{"compound": "Li₂ThPbSe₄", "space_group": "P2/m", "method": "optB88-vdW", "volume [Å³ per atom]": 25.4}
{"compound": "CsRbCd₂P₂", "space_group": "P4mm", "system": "+1.6% (001) biaxial strain", "method": "rev-vdW-DF2", "energy relative to the unstrained cell [meV/atom]": 2.682, "mean in-plane stress, positive in tension [GPa]": 0.891}
{"compound": "Ca₂SnSe₃", "space_group": "P3̄m1", "method": "LDA", "mean electron effective mass [electron masses]": 0.21}
{"compound": "TaPtAl", "space_group": "F4̄3m", "method": "PBEsol", "mean electron effective mass [electron masses]": 0.14}
{"compound": "CsB₃S₅", "space_group": "P1", "method": "mBEEF", "remark": "doubtful", "hole mass (harmonic mean over directions) [m_e]": 2.557}
{"compound": "TiIr₂Ga", "space_group": "Fm3̄m", "method": "HSE06", "formation energy [eV per atom]": -0.86}
{"compound": "AgZn₂I₅", "space_group": "P1", "method": "DSH", "calculated band gap [eV]": 4.49}
{"compound": "ZnCdO2", "space_group": "P4/mmm", "system": "+3.6% uniaxial strain along [001]", "method": "MACE-MPA-0 (machine-learned potential)", "volume [Å³ per atom]": 12.2}